r²SCAN-D4/SMD//B3LYP-D4 run on the aqueous cleavage of the Si-O bond of Si(OH)3-OSiF3 (a cluster model of SiO2) by water, 3 further explicit waters, in pure water, an alternative to the lowest path found, associative path (remark: this method missed its lab check) finished: activation free energy at 25 °C (largest rise from the reactants or any earlier minimum) = 75.7 kJ mol⁻¹
DLPNO-CCSD(T)/CBS//B3LYP-D4 plus ωB97M-V/SMD solvation run on the aqueous cleavage of the Si-Si bond of SiH(OH)2-SiH3 (a cluster model of silicon) by OH⁻, 3 further explicit waters, etchant at 1 mol/L, associative path (remark: this method missed its lab check) finished: activation free energy at 25 °C (largest rise from the reactants or any earlier minimum) = 43.2 kJ mol⁻¹, lg(k/s⁻¹) per bond from Eyring theory at 25 °C and c(etchant) = 1 mol/L = 5.2
DLPNO-CCSD(T)/CBS//B3LYP-D4 plus ωB97M-V/SMD solvation run on breaking of the B-N bond in a cluster model of SiBN, B(OH)2-NHSiH3, on reaction with HF2⁻ in the aqueous phase, 3 additional explicit H₂O, etchant at 1 mol L⁻¹, alternative pathway (associative) rather than the lowest found (remark: this method missed its lab check) finished: activation free energy at 25 °C (largest rise from the reactants or any earlier minimum) = 93.0 kJ mol⁻¹
r²SCAN-D4/SMD//B3LYP-D4 run on attack of aqueous F⁻, accompanied by NH4⁺, that breaks the Si–Si bond of the Si cluster model Si(SiH3)F2-SiH3, 3 extra explicit H2O, [preassociated etchant] = 1 M, associative alternative to the lowest-energy path found (remark: this method missed its lab check; rough, as a constrained structure stands in for a saddle) finished: activation free energy at 25 °C (largest rise from the reactants or any earlier minimum) = 65.4 kJ mol⁻¹
LC-ωPBE-D3(BJ)/SMD//B3LYP-D4 run on Si-Si bond oxidation in an aqueous medium with ClO⁻ as the oxidant (silicon represented by a Si(SiH3)F2-SiH3 cluster), 3 extra explicit H2O, [etchant] = 1 M, multistep oxidation, not the lowest path found (remark: this method missed its lab check) finished: activation free energy at 25 °C (largest rise from the reactants or any earlier minimum) = 39.9 kJ mol⁻¹
ωB97M-V/C-PCM//B3LYP-D4 run on aqueous-phase Si–N bond cleavage by H2O in the silicon nitride model cluster Si(OH)3-NH2, associative mechanism in pure water, 4 extra explicit H2O, alternative to the lowest-energy path found (remark: this method missed its lab check; ωB97M-V's Si-N barriers are far below those from measured etch rates) finished: activation free energy at 25 °C (largest rise from the reactants or any earlier minimum) = 68.2 kJ mol⁻¹
ωB97M-V/SMD//B3LYP-D4 run on breaking of the Si-O bond in a cluster model of SiO2, Si(OH)2F-OSiH3, on reaction with NH2O⁻ in the aqueous phase, with 3 extra explicit water molecules and 1 M etchant, via an associative route (remark: this method missed its lab check) finished: activation free energy at 25 °C (largest rise from the reactants or any earlier minimum) = 62.8 kJ mol⁻¹, lg(k/s⁻¹) per bond from Eyring theory at 25 °C and c(etchant) = 1 mol/L = 1.8, log_10 of the per-bond second-order Eyring rate constant (M⁻¹ s⁻¹) at 25 °C in the dilute limit = 9.1
ωB97M-V/SMD//B3LYP-D4 run on aqueous cleavage of the Si-O bond of Si(CH3)3-OSi(OH)3 (a cluster model of a silylated oxide or low-k film) by H3PO4 with H3O⁺, microsolvated by 3 additional H2O, c(preassociated etchant) = 1 mol/L, direct path without an adduct (remark: this method missed its lab check) finished: activation free energy at 25 °C (largest rise from the reactants or any earlier minimum) = 92.3 kJ mol⁻¹, log10(k_Eyring/s⁻¹) per bond at 25 °C with 1 mol/L pre-associated etchant = -3.4
PBE0-D3(BJ)/SMD//B3LYP-D4 run on the aqueous cleavage of the Si-Si bond of Si(OH)3-SiH3 (a cluster model of silicon) by HF, 1 further explicit water, etchant at 1 mol/L, an alternative to the lowest path found, associative path (remark: this method missed its lab check) finished: activation free energy at 25 °C (largest rise from the reactants or any earlier minimum) = 103.6 kJ mol⁻¹
r²SCAN-D4/SMD//B3LYP-D4 run on aqueous Si(OH)2O(SiH2O) + HF ring-opening reaction (Si–O scission at Si(OH)2-O, cluster model of strained SiO2), with 3 extra explicit water molecules and 1 M etchant, via an associative route (remark: this method missed its lab check) finished: activation free energy at 25 °C (largest rise from the reactants or any earlier minimum) = 23.8 kJ mol⁻¹, lg(k/s⁻¹) per bond from Eyring theory at 25 °C and c(etchant) = 1 mol/L = 8.6
LC-ωPBE-D3(BJ)/SMD//B3LYP-D4 run on H3O⁺-assisted hydrolysis of Al(OH)2(H2O)–NHAl(OH)2(H2O) (a cluster mimicking AlN) at the Al–N bond in water, hydrolysis in 1 M etchant with 3 extra explicit solvent waters (remark: this method missed its lab check; the metal has fewer neighbors than in many solids, so may react far more easily than its film; the metal may hold too few waters; ωB97M-V's barriers on metals are below measured ones; forms with a further bridge, which can be much lower, were left out) finished: activation free energy at 25 °C (largest rise from the reactants or any earlier minimum) = 64.6 kJ mol⁻¹, lg(k/s⁻¹) per bond from Eyring theory at 25 °C and c(etchant) = 1 mol/L = 1.5
PBE0-D3(BJ)/SMD//B3LYP-D4 run on the aqueous cleavage of the Si-O bond of Si(OH)3-OSiF3 (a cluster model of SiO2) by F⁻, 3 further explicit waters, etchant at 1 mol/L, associative path (remark: this method missed its lab check) finished: activation free energy at 25 °C (largest rise from the reactants or any earlier minimum) = 29.8 kJ mol⁻¹, lg(k/s⁻¹) per bond from Eyring theory at 25 °C and c(etchant) = 1 mol/L = 7.6
r²SCAN-D4/SMD//B3LYP-D4 run on aqueous cleavage of the Si-N bond of Si(NHSiH3)2F-NHSiH3 (a cluster model of silicon nitride) by H2O2 (keeping its O-O bond), with 3 extra explicit water molecules and 1 M etchant, via an associative route (remark: this method missed its lab check; ωB97M-V's Si-N barriers are far below those from measured etch rates) finished: activation free energy at 25 °C (largest rise from the reactants or any earlier minimum) = 51.7 kJ mol⁻¹, lg(k/s⁻¹) per bond from Eyring theory at 25 °C and c(etchant) = 1 mol/L = 3.7
ωB97M-V/C-PCM//B3LYP-D4 run on Hf–O bond-breaking reaction between HF2⁻ and HfF3-OSi(OH)3 (hafnium silicate in the cluster approximation) under aqueous conditions, extra explicit H2O: 3, etchant: 1 mol/L, path: alternative to lowest found, mechanism: metal binds incoming group first (remark: this method missed its lab check; the metal has fewer neighbors than in many solids, so may react far more easily than its film; the metal may hold too few waters; ωB97M-V's barriers on metals are below measured ones; forms with a further bridge, which can be much lower, were left out) finished: activation free energy at 25 °C (largest rise from the reactants or any earlier minimum) = 59.2 kJ mol⁻¹
PBE0-D3(BJ)/SMD//B3LYP-D4 run on the aqueous cleavage of the Si-O bond of Si(CH3)(OH)2-OSiH3 (a cluster model of a low-k organosilicate) by NH2OH (by its O), 3 further explicit waters, etchant at 1 mol/L, associative path (remark: this method missed its lab check) finished: activation free energy at 25 °C (largest rise from the reactants or any earlier minimum) = 95.3 kJ mol⁻¹, lg(k/s⁻¹) per bond from Eyring theory at 25 °C and c(etchant) = 1 mol/L = -3.9
r²SCAN-D4/SMD//B3LYP-D4 run on Si-Si bond breaking in SiH2(OH)-Si(GeH3)3 (cluster model of SiGe, etchant: HF, solvent: water), 3 additional explicit H₂O, etchant at 1 mol L⁻¹, alternative pathway (associative) rather than the lowest found (remark: this method missed its lab check) finished: activation free energy at 25 °C (largest rise from the reactants or any earlier minimum) = 69.8 kJ mol⁻¹
LC-ωPBE-D3(BJ)/SMD//B3LYP-D4 run on the aqueous cleavage of the Ti-O bond of Ti(OH)3-OTi(OH)3 (a cluster model of TiO2) by H2SO4, 3 further explicit waters, etchant at 1 mol/L, its parts already together, a path on which the metal first binds the new group (remark: this method missed its lab check; a lower path may exist; the metal has fewer neighbors than in many solids, so may react far more easily than its film; the metal may hold too few waters; ωB97M-V's barriers on metals are below measured ones; forms with a further bridge, which can be much lower, were left out) finished: activation free energy at 25 °C (largest rise from the reactants or any earlier minimum) = 39.0 kJ mol⁻¹, log10(k_Eyring/s⁻¹) per bond at 25 °C with 1 mol/L pre-associated etchant = 6.0
r²SCAN-D4/SMD//B3LYP-D4 run on breaking of the Ge-Si bond in a cluster model of SiGe, Ge(SiH3)(OH)2-SiH3, on reaction with OH⁻ in the aqueous phase, with 3 extra explicit water molecules and 1 M etchant, via an associative route (remark: this method missed its lab check; ωB97M-V's barriers for Ge and SiGe are far above those from measured etch rates) finished: activation free energy at 25 °C (largest rise from the reactants or any earlier minimum) = 71.3 kJ mol⁻¹, lg(k/s⁻¹) per bond from Eyring theory at 25 °C and c(etchant) = 1 mol/L = 0.3
LC-ωPBE-D3(BJ)/SMD//B3LYP-D4 run on cleavage of the Si–Si bond in the Si cluster model SiF3-SiH3 by aqueous OH⁻, 3 additional explicit H₂O, etchant at 1 mol L⁻¹, alternative pathway (associative) rather than the lowest found (remark: this method missed its lab check; rough, as a constrained structure stands in for a saddle) finished: activation free energy at 25 °C (largest rise from the reactants or any earlier minimum) = 95.4 kJ mol⁻¹
LC-ωPBE-D3(BJ)/SMD//B3LYP-D4 run on Si–N bond-breaking reaction between NH3 and Si(NH2)3-N(SiH3)2 (silicon nitride in the cluster approximation) under aqueous conditions, 3 additional explicit H₂O, etchant at 1 mol L⁻¹, alternative pathway (associative) rather than the lowest found (remark: this method missed its lab check; ωB97M-V's Si-N barriers are far below those from measured etch rates) finished: activation free energy at 25 °C (largest rise from the reactants or any earlier minimum) = 128.5 kJ mol⁻¹
ωB97M-V/SMD//B3LYP-D4 run on aqueous oxidation of the Si-Si bond of Si(GeH3)2(OH)-SiH3 (a cluster model of SiGe) by peracetic acid, 3 extra explicit H2O, [etchant] = 1 M, multistep oxidation, not the lowest path found (remark: this method missed its lab check) finished: activation free energy at 25 °C (largest rise from the reactants or any earlier minimum) = 91.3 kJ mol⁻¹
r²SCAN-D4/SMD//B3LYP-D4 run on Si(CH3)2(OH)–CH3 + HF2⁻(aq) (Si–C cleavage, low-k SiCOH cluster model), 3 further explicit waters, etchant at 1 mol/L, an alternative to the lowest path found, dissociative path (remark: this method missed its lab check; rough, as a constrained structure stands in for a saddle) finished: activation free energy at 25 °C (largest rise from the reactants or any earlier minimum) = 158.4 kJ mol⁻¹
LC-ωPBE-D3(BJ)/SMD//B3LYP-D4 run on the aqueous cleavage of the Ge-O bond of Ge(OH)3-OGeH3 (a cluster model of GeO2) by OH⁻, 3 further explicit waters, etchant at 1 mol/L, associative path (remark: this method missed its lab check) finished: activation free energy at 25 °C (largest rise from the reactants or any earlier minimum) = 37.5 kJ mol⁻¹, lg(k/s⁻¹) per bond from Eyring theory at 25 °C and c(etchant) = 1 mol/L = 6.2
ωB97M-V/C-PCM//B3LYP-D4 run on Ge–H bond-breaking reaction between the HF2⁻ anion and the Ge model cluster GeH(GeH3)F-H with water as solvent, microsolvated by 3 additional H2O, c(etchant) = 1 mol/L, direct path without an adduct (remark: this method missed its lab check; ωB97M-V's barriers for Ge and SiGe are far above those from measured etch rates) finished: activation free energy at 25 °C (largest rise from the reactants or any earlier minimum) = 130.7 kJ mol⁻¹, lg(k/s⁻¹) per bond from Eyring theory at 25 °C and c(etchant) = 1 mol/L = -10.1